Calculated properties

formula; system; theory; remark; log10 of the rate constant of molecular desorption in s⁻¹ (150 °C); log10 of the rate constant of molecular desorption in s⁻¹ (250 °C); log10 of the rate constant of molecular desorption in s⁻¹ (350 °C)
methylated amorphous SiO2 (a model of SiOCH), with 2.8 Si-CH3 and 1.4 OH per nm²; "tricarbonyl(trimethylenemethane)ruthenium adsorbed on a full inhibitor layer of HCOOH (bound by HCOOH + OH* → CHO2* + H2O; 1.4 per nm²), less one molecule per cell,, 1.45 nm² cell"; transition-state theory on optB88-vdW//r2SCAN+rVV10; "not checked against measurements; one patch of a glass that a learned potential made; the slab may have a lower form; with estimated vibrations"; 10.8; 12.2; 13.0